DFT results

| Crystal | Space group | System | experiment | Theory | Remark | Result |
|---|---|---|---|---|---|---|
| trigonal Nb₂S₂Se₄Ti | P3m1 | - | - | rev-vdW-DF2 | - | average DOS within approximately ±0.2 eV of the Fermi level 0.834 states/eV per atom |
| trigonal As₃In₄N | P3m1 | uniaxial [0001] strain of +1% | - | HSE06 hybrid DFT | - | average DOS within approximately ±0.2 eV of the Fermi level 0.061 states/eV per atom; E_strain 0.877 meV/atom; uniaxial stress (+ tensile, − compressive) 1.062 GPa |
| β-MnNi | - | - | - | LDA (VWN) | - | average DOS within approximately ±0.2 eV of the Fermi level 0.865 states/eV per atom; avg. Fermi velocity vF 3.139 10⁵ m/s; spin polarization around the Fermi energy -54.83 %; largest atomic spin magnetic moment 3.329 Bohr magnetons |
| hexagonal Ga₃Mg₃Ni₂Pd | P6̄ | - | - | HSE06 hybrid DFT | - | average DOS within approximately ±0.2 eV of the Fermi level 0.257 states/eV per atom |
| monoclinic ordered In₀.₇₅Ga₀.₂₅Te₀.₇₅Se₀.₂₅ | Cm | uniaxial [010] strain of +0.75% | - | DFT-LDA | - | average DOS within approximately ±0.2 eV of the Fermi level 0.417 states/eV per atom |
| WGe2 | I4/mmm | - | - | LAK | - | average DOS within approximately ±0.2 eV of the Fermi level 0.151 states/eV per atom; avg. Fermi velocity vF 4.824 10⁵ m/s |
| orthorhombic Al₂Co₃Ir₂Pt | Pmmm | - | - | DFT (PBEsol) | - | average DOS within approximately ±0.2 eV of the Fermi level 1.188 states/eV per atom; spin polarization around the Fermi energy -28.05 %; largest atomic spin magnetic moment 1.537 Bohr magnetons |
| tetragonal BiO₂Y₂ | I4/mmm | - | - | rMS-RPBEl | - | average DOS within approximately ±0.2 eV of the Fermi level 0.119 states/eV per atom |
| rhombohedral GaNiO₆Sn₂ | R3 | - | - | r2SCAN meta-GGA | - | average DOS within approximately ±0.2 eV of the Fermi level 0.283 states/eV per atom; spin polarization around the Fermi energy -71.76 %; largest atomic spin magnetic moment 1.505 Bohr magnetons |
| W2CrMn | Fm-3m | on the lattice of Nb2CrMn | - | SCAN | - | average DOS within approximately ±0.2 eV of the Fermi level 0.797 states/eV per atom; avg. Fermi velocity vF 3.604 10⁵ m/s; spin polarization around the Fermi energy 50.24 %; largest atomic spin magnetic moment 2.394 Bohr magnetons |
| rock salt GaP | Fm3̄m | - | GaP (F-43m): Young's modulus = 142 GPa; GaP (zincblende, F-43m): shear modulus = 58 GPa (isotropic polycrystal average) | r2SCAN meta-GGA | - | average DOS within approximately ±0.2 eV of the Fermi level 0.510 states/eV per atom; avg. Fermi velocity vF 8.113 10⁵ m/s; G_VRH 38.90 GPa; VRH Young's modulus 103.2 GPa; single-crystal elastic constant C11 185.4 GPa; single-crystal elastic constant C12 55.82 GPa |
| Hf5Fe4Ge | P4/mmm | - | - | r2SCAN meta-GGA | - | average DOS within approximately ±0.2 eV of the Fermi level 0.382 states/eV per atom |
| monoclinic Hg₃Pb₂Se₂Te₃ | C2/m | - | - | DFT (PBEsol) | - | average DOS within approximately ±0.2 eV of the Fermi level 0.261 states/eV per atom |
| orthorhombic CaGePd₃ | Imma | with the lattice vectors of BaPd₃Ge | - | r2SCAN meta-GGA | - | average DOS within approximately ±0.2 eV of the Fermi level 0.404 states/eV per atom; G_VRH 21.43 GPa; VRH Young's modulus 55.13 GPa; Poisson's ratio (Hill) 0.286; vL (polycrystal) 3.298 km/s; speed of sound (shear waves, polycrystal) 1.804 km/s |
| Cu2PbSe2Te | Imm2 | - | - | DFT (PBEsol) | - | average DOS within approximately ±0.2 eV of the Fermi level 0.608 states/eV per atom |
| hexagonal CCoN₂ | P6₃/mmc | - | - | HSE06 hybrid DFT | - | average DOS within approximately ±0.2 eV of the Fermi level 0.256 states/eV per atom; G_VRH 77.80 GPa; VRH Young's modulus 203.5 GPa; single-crystal elastic constant C11 241.7 GPa; single-crystal elastic constant C12 80.22 GPa; single-crystal elastic constant C13 123.5 GPa |
| cubic GeO₆Sr₂V | Fm3̄m | +1.5% shear deformation between [001] and [110] | - | BLYP | - | average DOS within approximately ±0.2 eV of the Fermi level 0.431 states/eV per atom; spin polarization around the Fermi energy 100 %; largest atomic spin magnetic moment 0.980 Bohr magnetons |
| Pd2Pt6In | Imm2 | - | - | HSE06 hybrid DFT | - | average DOS within approximately ±0.2 eV of the Fermi level 0.756 states/eV per atom |
| tetragonal NiPt₂Ta | I4/mmm | uniaxial [001] strain of +1% | - | BEEF-vdW | - | average DOS within approximately ±0.2 eV of the Fermi level 0.438 states/eV per atom; avg. Fermi velocity vF 4.671 10⁵ m/s; E_strain 1.052 meV/atom; uniaxial stress (+ tensile, − compressive) 2.330 GPa |
| orthorhombic AsGaIn₂P₂ | Immm | under an applied pressure of 10 GPa | - | r2SCAN meta-GGA | - | average DOS within approximately ±0.2 eV of the Fermi level 0.444 states/eV per atom |
| hexagonal CMn₂Sb | P6₃/mmc | - | - | OFR2 | - | average DOS within approximately ±0.2 eV of the Fermi level 0.481 states/eV per atom; spin polarization around the Fermi energy -16.49 %; largest atomic spin magnetic moment 2.486 Bohr magnetons |
| Cs2KVI6 | Fm-3m | - | - | PBEsol+SOC | doubtful: the average over energy may be far from the value at the Fermi level itself, and can even change the other way | average DOS within approximately ±0.2 eV of the Fermi level 0.751 states/eV per atom |
| Hf2WAl2Ga | C2/m | +6.75% shear strain between [001] and [010] | - | HSE06 hybrid DFT | - | average DOS within approximately ±0.2 eV of the Fermi level 0.451 states/eV per atom; E_strain 24.24 meV/atom; shear stress 6.555 GPa |
| cubic BaNbS₃ | Pm3̄m | - | - | LDA+SOC | - | average DOS within approximately ±0.2 eV of the Fermi level 0.280 states/eV per atom |